First-principles data

## ZrCl, two-dimensional structure, two monolayers in the same orientation, chlorine above chlorine
PBE+D3(BJ) results
lattice constant a: 3.395 Å
mean distance to the nearest neighbour: 2.623 Å
height between the outermost atoms: 15.18 Å
spacing of the two layers' centres: 9.313 Å

## Y2AlN3 [P-3m1]
GGA-PBE results
lattice constant a: 3.316 Å
lattice constant c: 7.977 Å
density: 5.396 g/cm³
mean distance to the nearest neighbour: 2.303 Å
mean distance from Al to its 6 nearest neighbours: 2.217 Å

## WS2, two-dimensional structure, 2L, θ = 180°, S atop W
r2SCAN+rVV10 results
lattice constant a: 3.173 Å
mean distance to the nearest neighbour: 2.408 Å
height between the outermost atoms: 9.396 Å
spacing of the two layers' centres: 6.269 Å

## ZrSSe, two-dimensional structure, two monolayers in the same orientation, selenium above selenium
PBE+D3(BJ) results
lattice constant a: 3.689 Å
mean distance to the nearest neighbour: 2.598 Å
height between the outermost atoms: 8.957 Å
spacing of the two layers' centres: 5.905 Å

## ScSbSeTe2, two-dimensional structure, parallel-stacked bilayer, Te on top of Se
PBE+D3(BJ) results
lattice constant a: 4.058 Å
mean distance to the nearest neighbour: 2.874 Å
height between the outermost atoms: 16.74 Å
spacing of the two layers' centres: 9.850 Å

## VS2, two-dimensional structure, 2L, θ = 180°, S atop V
PBE+D3(BJ) results
lattice constant a: 3.136 Å
mean distance to the nearest neighbour: 2.343 Å
height between the outermost atoms: 8.841 Å
spacing of the two layers' centres: 5.855 Å

## GeBiSbS4, sheet, two layers, turned 180°, S over a deeper S
rev-vdW-DF2 results
lattice constant a: 3.897 Å
mean distance to the nearest neighbour: 2.679 Å
height between the outermost atoms: 22.92 Å
spacing of the two layers' centres: 12.84 Å

## Hf2SSeTe2 [P3m1]
PBE+D3(BJ) results
lattice constant a: 3.768 Å
lattice constant c: 12.60 Å
density: 7.752 g/cm³
mean distance to the nearest neighbour: 2.689 Å
mean distance from Hf to its 3 nearest neighbours: 2.593 Å

## Mn3Sn [P63/mmc]
GGA-PBE results
lattice constant a: 5.447 Å
lattice constant c: 4.313 Å
density: 8.494 g/cm³
mean distance to the nearest neighbour: 2.529 Å
mean distance from Mn to its 12 nearest neighbours: 2.684 Å
observed: a = 5.66, c = 4.52 Å (Ni3Sn (D0_19) type, single-phase alloy near 21.4 at.% Sn, X-ray diffraction)

## CuPt-ordered Ga2PAs
GGA-PBEsol results
lattice constant a: 3.922 Å
lattice constant c: 19.23 Å
density: 4.773 g/cm³
mean distance to the nearest neighbour: 2.379 Å
mean distance from P to its 4 nearest neighbours: 2.378 Å

## Ga2TeSe, two-dimensional structure, parallel-stacked bilayer, Te on top of Ga
PBE+D3(BJ) results
lattice constant a: 3.935 Å
mean distance to the nearest neighbour: 2.518 Å
height between the outermost atoms: 13.04 Å
spacing of the two layers' centres: 8.129 Å

## NbSe2, two-dimensional structure
PBE+D3(BJ) results
lattice constant a: 3.430 Å
mean distance to the nearest neighbour: 2.599 Å
height between the outermost atoms: 3.366 Å

## SnS2, sheet
PBE+D3(BJ) results
lattice constant a: 3.662 Å
mean distance to the nearest neighbour: 2.584 Å
height between the outermost atoms: 2.970 Å

## CdHgS2 [Pmn21]
GGA-PBEsol results
lattice constant a: 4.152 Å
lattice constant b: 7.169 Å
lattice constant c: 6.763 Å
density: 6.221 g/cm³
mean distance to the nearest neighbour: 2.532 Å
mean distance from Cd to its 4 nearest neighbours: 2.529 Å

## BSb, two-dimensional structure, double layer, 180° relative rotation, Sb facing a hollow of the other layer
rev-vdW-DF2 results
lattice constant a: 3.668 Å
mean distance to the nearest neighbour: 2.025 Å
height between the outermost atoms: 3.441 Å
spacing of the two layers' centres: 2.608 Å

## PbSb2Te4, sheet, two layers, parallel, Te over Te
rev-vdW-DF2 results
lattice constant a: 4.360 Å
mean distance to the nearest neighbour: 3.097 Å
height between the outermost atoms: 26.35 Å
spacing of the two layers' centres: 15.09 Å

## ScSbTe3, two-dimensional structure, 2L, θ = 180°, Te atop Sb
r2SCAN+D3(BJ) results
lattice constant a: 4.202 Å
mean distance to the nearest neighbour: 2.932 Å
height between the outermost atoms: 17.50 Å
spacing of the two layers' centres: 10.39 Å

## zincblende GaP
GGA-PBE results
lattice constant a: 5.510 Å
density: 3.998 g/cm³
mean distance to the nearest neighbour: 2.386 Å
mean distance from Ga to its 4 nearest neighbours: 2.386 Å
observed: a = 5.45 Å (300 K), density = 4131 kg/m³, or 4.131 g/cm³ (sphalerite)

## MnS2, sheet, two layers, turned 180°, S over Mn
PBE+D3(BJ) results
lattice constant a: 3.289 Å
mean distance to the nearest neighbour: 2.321 Å
height between the outermost atoms: 8.288 Å
spacing of the two layers' centres: 5.615 Å

## SiSSe, two-dimensional structure, 2L, θ = 180°, Se atop Si
PBE+D3(BJ) results
lattice constant a: 3.372 Å
mean distance to the nearest neighbour: 2.372 Å
height between the outermost atoms: 8.700 Å
spacing of the two layers' centres: 5.940 Å

## PtNiSi2 [Pmc2_1]
GGA-PBE results
lattice constant a: 3.475 Å
lattice constant b: 5.861 Å
lattice constant c: 5.409 Å
density: 9.344 g/cm³
mean distance to the nearest neighbour: 2.338 Å
mean distance from Ni to its 10 nearest neighbours: 2.548 Å

## BN, sheet, two layers, turned 180°, N over a hollow
rev-vdW-DF2 results
lattice constant a: 2.510 Å
mean distance to the nearest neighbour: 1.449 Å
height between the outermost atoms: 3.320 Å
spacing of the two layers' centres: 3.320 Å

## ZrSeTe, two-dimensional structure, two monolayers in the same orientation, selenium above selenium
PBE+D3(BJ) results
lattice constant a: 3.814 Å
mean distance to the nearest neighbour: 2.753 Å
height between the outermost atoms: 9.786 Å
spacing of the two layers' centres: 6.364 Å

## SnSi2 [Imma]
GGA-PBE results
lattice constant a: 4.075 Å
lattice constant b: 12.44 Å
lattice constant c: 5.871 Å
density: 3.903 g/cm³
mean distance to the nearest neighbour: 2.453 Å
mean distance from Si to its 4 nearest neighbours: 2.456 Å